Simulation summary

With DFT-PBEsol, we obtain for D022 Mn3Ga an a of 3.727 angstrom, a lattice constant c of 6.955 angstrom, a density of 8.061 g/cm3 and a nearest-neighbor distance averaged over all atoms of 2.549 angstrom. As measured, it has a = 3.91, c = 7.113 Å (D0_22, polycrystal, annealed at 400 C, XRD Rietveld refinement) and a density of 7184 kg/m³ (tetragonal, 300 K, from X-ray cell).
Calculations on tetragonal Sr2HfMnO6 (P4/mmm) (at 5 GPa) with DFT-PBEsol (remark: not the ground state) yield an a of 3.952 angstrom, a lattice constant c of 7.729 angstrom, a density of 6.942 g/cm3, a nearest-neighbor distance averaged over all atoms of 2.070 angstrom, a shortest Mn nearest-neighbour distance of 1.820 angstrom and a longest center-to-vertex distance in the Mn coordination polyhedron of 1.976 angstrom.
With PBE+U, we obtain for triclinic KV8O13 (P1) an a of 6.551 angstrom, a length of lattice vector b of 6.583 angstrom and a lattice constant c of 6.594 angstrom.
With PBE+D3(BJ), we obtain for orthorhombic TaMoSe4 (Pmmn) an a of 3.352 angstrom, a length of lattice vector b of 12.56 angstrom, a lattice constant c of 5.820 angstrom, a density of 8.035 g/cm3, a nearest-neighbor distance averaged over all atoms of 2.552 angstrom and a shortest Mo nearest-neighbour distance of 2.546 angstrom.
Calculations on monoclinic Co3PdTe4 (P2/m) (-3.6% (100) biaxial strain) with DFT-PBE (remark: doubtful) yield an a of 5.639 angstrom, a length of lattice vector b of 3.827 angstrom, a lattice constant c of 6.726 angstrom, a density of 9.080 g/cm3, a nearest-neighbor distance averaged over all atoms of 2.577 angstrom and a shortest Pd nearest-neighbour distance of 2.705 angstrom.
With DFT-PBEsol, we obtain for monoclinic K2PbSnO3 (C2) (-1% (001) biaxial strain) an a of 11.63 angstrom, a length of lattice vector b of 8.270 angstrom, a lattice constant c of 8.331 angstrom, a density of 5.207 g/cm3, a nearest-neighbor distance averaged over all atoms of 2.289 angstrom and a shortest K nearest-neighbour distance of 2.765 angstrom.
With DFT-PBEsol, we obtain for orthorhombic HfZr3CN3 (Amm2) (uniaxial [001] strain of -3.6%) an a of 3.249 angstrom, a length of lattice vector b of 6.506 angstrom, a lattice constant c of 8.807 angstrom, a density of 9.030 g/cm3, a nearest-neighbor distance averaged over all atoms of 2.195 angstrom and a shortest N nearest-neighbour distance of 2.178 angstrom.
Calculations on ZnO (uniaxial [1-100] strain of -1%) with DFT (LDA) yield an a of 3.167 angstrom, a lattice constant c of 5.166 angstrom, a density of 5.979 g/cm3, a nearest-neighbor distance averaged over all atoms of 1.942 angstrom, a shortest O nearest-neighbour distance of 1.942 angstrom and a longest center-to-vertex distance in the O coordination polyhedron of 1.948 angstrom. In experiments on unstrained ZnO (hexagonal, P63mc), the density is 5606 kg/m³, or 5.606 g/cm³ (293 K). In experiments on unstrained ZnO (wurtzite, P63mc), a = 3.249, c = 5.207 Å (298 K, natural zincite).